Computed values

| compound | space group | system | functional | remark | result |
|---|---|---|---|---|---|
| GeSe<sub>2</sub> with an amorphous structure | - | one NH3 molecule, at one cell's bottleneck, in a ring of 10 Ge and 10 Se atoms, centred 2.37 Å from the nearest atom of the undisturbed glass, closest contact N to Se 2.65 Å, at the transition state | r2SCAN+rVV10 | a learned potential made the glass; the top is approximate, as no saddle converged | total Bader charge of the molecule 0.05 e; maximum intramolecular bond length d<sub>max</sub> 1.020 Å; maximum displacement d<sub>max</sub> of any glass atom 0.56 Å; strain energy stored in the glass 0.26 eV |
| zincblende SiC | - | Mg<sub>Si</sub>, 3C polytype, charge +1, spin 3/2, about Td symmetry, nucleus: Si with 4 C at 1.88 Å, 4.61 Å from the atom with the most spin, mean of 12 alike | PBEsol on HSE06 geometries | the isotropic part lacks core polarization | Fermi-contact hyperfine coupling a for silicon-29 0.08 MHz; ²⁹Si anisotropic hyperfine parameter b (with A∥ = a + 2b) -0.42 MHz |
| initially clean bixbyite In<sub>2</sub>O<sub>3</sub>(111) after adsorption of 6.8 HCl/nm² | - | reaction HCl(g) → HCl(surface, split or whole), cell area 1.78 nm² | rev-vdW-DF2//r2SCAN+rVV10 | not checked against measurements; a rebuilt layer, which a real surface needn't reach | mean energy of reaction for building up this coverage from zero -1.45 eV; mean energy of reaction for raising the coverage from 5.1 per nm² to this value -1.15 eV |
| wurtzite AlN | - | (Ga<sub>Al</sub> + V<sub>N</sub>) complex, charge -2, spin 1/2, about Cs symmetry, nucleus: Al with 3 N at 1.99 to 2.01 Å, with the most spin | HSE06 | the isotropic part lacks core polarization | ²⁷Al Fermi contact coupling A<sub>iso</sub> 68.0 MHz; ²⁷Al dipolar hyperfine coupling b (A<sub>∥</sub> = a<sub>iso</sub> + 2b) 12.6 MHz |
| bare W(110) | - | reaction B2H6 → H* + B2H5* (dissociative adsorption), 1.13 nm² cell | r2SCAN+rVV10 | this method missed its lab check on barriers; a higher saddle may lie on the way; a lower path may exist; other bonds change too; the saddle covers only a later part of the step; the saddle covers only part of the step | activation energy of the reverse reaction 0.83 eV |
| single Cu adatom at a triangular-microfacet step edge (B step) on the (0001) face of Zn | - | - | transition-state theory on PBEsol with r2SCAN+rVV10's prefactor | the same calculation in r2SCAN+rVV10 missed its lab check on barriers | step-edge diffusion hop rate per path along the lower side of the step at 25 °C 2.6e+06 s⁻¹; step-edge diffusion hop rate per path along the lower side of the step at 100 °C 4.3e+07 s⁻¹; step-edge diffusion hop rate per path along the lower side of the step at 250 °C 1.1e+09 s⁻¹; step-edge diffusion hop rate per path along the lower side of the step at 400 °C 6.2e+09 s⁻¹ |
| zinc-blende GaAs | F-43m | Ga on As's site next to Te on As's site, charge 0, spin 1/2, about Cs symmetry | HSE06 | - | combined contribution of all arsenic atoms to the net spin magnetisation 0.32 electrons; combined contribution of all gallium atoms to the net spin magnetisation 0.64 electrons; combined contribution of all tellurium atoms to the net spin magnetisation 0.04 electrons |
| α-cristobalite SiO<sub>2</sub>(101) surface with 4.9 single silanol groups per nm² | - | band of the bend of OH bonded to Hf (mixed with the torsion of OH bonded to Si; one mode per cell) at the reacting site after the step Hf-O-H* + HfCl4 → Hf-O-HfCl3* + HCl (earlier: HfCl4 binds at O-H and loses Cl as HCl, then H2O replaces the grafted group's Cl with OH, releasing HCl (three times)), simulation cell of 1.6 nm² | r2SCAN+rVV10 | not checked against measurements; the product may have lower forms | IR intensity per cell with the field normal to the surface 11 km/mol |
| amorphous 10:1:1 indium-gallium-zinc oxide | - | O atom (bonded to 3 In and 1 Zn; 3.96 Å from the defect) at interstitial H (charge -1; as a hydroxyl; nearest metals Ga at 2.7 Å, Zn at 2.7 Å, In at 2.8 Å, In at 3.0 Å and In at 3.2 Å) | HSE06 on r2SCAN geometries | such values missed their lab check; a learned potential made the glass; it may ionize in a larger cell; metals trap two of the electrons, and in HSE06 such forms are almost never as stable as charge +1; includes a lasting rearrangement of the glass | ¹⁷O NMR quadrupolar coupling parameter C_Q -1.44 MHz |
| formation of Ti(SiClF<sub>2</sub>)(CH<sub>3</sub>)Cl<sub>2</sub> from Ti(CH<sub>3</sub>)Cl<sub>3</sub> and SiF<sub>2</sub> via gas-phase insertion | - | - | CCSD(T)//ωB97X-D3(BJ) | the same calculation in ωB97M-V missed its lab check on activation energies; its basis overbinds saddles with such heavy atoms, so the barrier is probably too low | enthalpy of activation at 298 K (singlet pathway, from separated reactants) -0.3 kJ/mol |
| zircon (ZrSiO<sub>4</sub>) | - | Pd<sub>Si</sub>, μ<sub>i</sub> = μ<sub>i</sub>(pure element) for every species | HSE06 | a hybrid suits this metal reservoir poorly; not checked against measurements | formation energy E<sub>f</sub> of the defect with charge -3 for a Fermi level at the top of the valence band 21.77 eV; formation energy E<sub>f</sub> of the defect with charge -4 for a Fermi level at the top of the valence band 27.49 eV |
| InAl<sub>3</sub>P<sub>4</sub> | #215 | Sn<sub>P</sub>, chemically ordered alloy | DD-RSH-CAM | this method missed its lab check on levels | ZPL energy for electron capture by the 0 charge state 1.36 eV; structural relaxation energy after a defect of charge 0 captures an electron 0.30 eV; mean phonon energy ħω for electron capture at q = 0 31 meV; Huang–Rhys factor S (lower bound, electron capture, q = 0) 9.9; classical nonradiative multiphonon (NMP) barrier for electron capture in charge state 0 0.93 eV; vertical emission energy for radiative electron capture by the 0 state 1.06 eV |